crystal  space group  method  electronic permittivity by r2SCAN
HgNa$_{2}$O$_{2}$  I4/mmm, #139  r2SCAN  3.45
NeO$_{6}$SrTa$_{2}$  P4/mmm, #123  r2SCAN  4.76
CLiNaO$_{3}$  P$\bar{6}$2m, #189  r2SCAN  2.24
AuI$_{3}$Rb  I4/mmm, #139  r2SCAN  12.69
Pb3ZrF10  Cmcm  r2SCAN  3.14
BC$_{2}$N  Pmm2, #25  r2SCAN  5.58
Be$_{2}$La$_{2}$MgO$_{6}$  R$\bar{3}$m, #166  r2SCAN  4.23
CuLiS  P4/nmm, #129  r2SCAN  6.58
Hf$_{2}$O$_{6}$PbSr  R3, #146  r2SCAN  4.89
BeCl$_{4}$Li$_{2}$  I$\bar{4}$2m, #121  r2SCAN  2.44
Zn2TeS  Pmc21  r2SCAN  6.64
Be$_{2}$La$_{2}$O$_{7}$Ti  P$\bar{4}$2$_{1}$m, #113  r2SCAN  3.97
Al3BN4  Pm  r2SCAN  4.43
C$_{2}$Ca  I4/mmm, #139  r2SCAN  3.77
BRbS$_{3}$  P2$_{1}$/c, #14  r2SCAN  3.72
β-MgO$_{4}$S  -  r2SCAN  2.47